rev-vdW-DF2 run on single C atom on CoAl(110) (Al/Co termination) with 6.6 preadsorbed CO per nm², 0.91 nm² cell (remark: the layer rearranges into a higher form than its reference, and a lower one may exist) finished: minimum adsorbate–surface C–Co distance = 1.74 Å, minimum adsorbate–surface C–Al distance = 2.05 Å